Crystal  Space group  Functional  Remark  Mixing enthalpy with respect to Pm CoAu₅In₂ and Pm CoAu₅Sn₂ [meV atom⁻¹]
Co2Au10InSn3  Cm  PET-OMat-S (machine-learned potential)  doubtful: the cell and its end members may not have kept one structure  14.24